crystal	symmetry	system	functional	remark	result
KSn4Se8	R-3m, no. 166	-	r²SCAN	-	average volume per atom 33.4 A^3/atom
GdAg4Cd	F-43m	(100) surface	r²SCAN	-	E_vac − E_F 4.16 eV
FeCo3Al2	P-3m1, no. 164	-	r²SCAN	-	bulk modulus B 194 GPa
double perovskite La2NiTiO6	-	-	Boltzmann equation in r2SCAN+U	without scattering by spins	κ_L,max/κ_L,min at 300 K from the r²SCAN+U phonon BTE 1.20; smallest principal value of the r2SCAN+U lattice thermal conductivity tensor at 300 K 3.75 W/(m K); average lattice thermal conductivity at 300 K from the Boltzmann transport equation with r2SCAN+U 4.21 W/(m K)
NaNbN2	R-3m, no. 166	-	r²SCAN	-	bulk modulus B 143 GPa
ZnSc2O4	C2/m	-	r2SCANh	-	calculated band gap 4.30 eV
Ra2Cu3O5	Cmmm, no. 65	-	r2SCAN+U	-	density ρ 7.54 g/cm3; decomposition energy ΔE_d (compound minus competing phases) 43 meV per atom
Mg2VO3	P-3m1, no. 164	temperature: 300	HSE	without scattering by spins	lattice contribution to the thermal conductivity at 300 K, maximum over all directions (Boltzmann transport, HSE06) 32.15 W/(m K); average isotopically pure lattice thermal conductivity at 300 K (BTE, HSE06) 31.35 W/(m K); 300 K lattice thermal conductivity (LTC) along a from the Peierls–Boltzmann equation using HSE06 32.15 W/(m K); lattice thermal conductivity along the b axis at 300 K from the Boltzmann transport equation with HSE06 32.15 W/(m K); BTE-predicted c-direction phonon thermal conductivity κ_ph at 300 K in HSE06 23.76 W/(m K)